Computed values

Calculations on BaSrMg4 [P63mc] with r2SCAN, from the optical spectrum yield a free-carrier plasma frequency ωp of 3.07 eV.
Calculations on AcCBr [C2/m] with r2SCAN+rVV10, from the optical spectrum yield a free-carrier plasma frequency ωp of 3.10 eV.
With PBE, from the optical spectrum, we obtain for Mo2TiC [#139] (wavelength: 450, thickness: 10) a free-carrier plasma frequency ωp of 3.97 eV.
Calculations on Li3OsO4 [Cmmm] with r2SCAN, from the optical spectrum yield a free-carrier plasma frequency ωp of 2.34 eV.
With r2SCAN, from the optical spectrum, we obtain for S-Al2CuMg a free-carrier plasma frequency ωp of 6.53 eV.
With r2SCAN+rVV10, from the optical spectrum, we obtain for CdTi2C MAX phase a free-carrier plasma frequency ωp of 4.20 eV.
With r2SCAN+rVV10, from the optical spectrum, we obtain for ZnBN [#187] a free-carrier plasma frequency ωp of 5.13 eV.
With r2SCAN, from the optical spectrum, we obtain for Rb2Bi2O5 [P4/mmm] a free-carrier plasma frequency ωp of 4.15 eV.
With r2SCAN+rVV10, from the optical spectrum, we obtain for Li3SbTe8 [I4/mmm] a free-carrier plasma frequency ωp of 5.33 eV.
With r2SCAN, from the optical spectrum, we obtain for Pt3NaB [#191] a free-carrier plasma frequency ωp of 5.44 eV.
With r2SCAN, from the optical spectrum, we obtain for CoThSi2 [#63] a free-carrier plasma frequency ωp of 4.08 eV.
Calculations on Ni2In-type InCu2 with r2SCAN+rVV10, from the optical spectrum yield a free-carrier plasma frequency ωp of 7.65 eV.
Calculations on TaBa2S4 [#139] with r2SCAN+rVV10, from the optical spectrum yield a free-carrier plasma frequency ωp of 2.78 eV.
With r2SCAN, from the optical spectrum, we obtain for MnP-type nickel germanide a free-carrier plasma frequency ωp of 5.13 eV.
Calculations on K6HCl3 [#160] with r2SCAN, from the optical spectrum yield a free-carrier plasma frequency ωp of 2.11 eV.
With r2SCAN, from the optical spectrum, we obtain for BaZnSb2 [I4/mmm] a free-carrier plasma frequency ωp of 3.44 eV.
Calculations on K4HCl2 [#166] with r2SCAN, from the optical spectrum yield a free-carrier plasma frequency ωp of 1.87 eV.
With PBEsol, from the optical spectrum, we obtain for Rh2KP2 [#139] (wavelength: 633, thickness: 10) a free-carrier plasma frequency ωp of 3.50 eV.
With r2SCAN+rVV10, from the optical spectrum, we obtain for SrCdBi2 [I4/mmm] a free-carrier plasma frequency ωp of 4.30 eV.
With PBEsol, from the optical spectrum, we obtain for Cd4Pd2MgCa3 [#127] (wavelength: 633, thickness: 10) a free-carrier plasma frequency ωp of 3.80 eV.
Calculations on PdAgAl4 [P4/mmm] with r2SCAN, from the optical spectrum yield a free-carrier plasma frequency ωp of 8.01 eV.
With r2SCAN, from the optical spectrum, we obtain for Al4AuRh [#141] a free-carrier plasma frequency ωp of 7.21 eV.
With r2SCAN, from the optical spectrum, we obtain for B2 ZnY a free-carrier plasma frequency ωp of 4.45 eV.
Calculations on Y4Ga2Te3 [P-3m1] with r2SCAN+rVV10, from the optical spectrum yield a free-carrier plasma frequency ωp of 3.41 eV.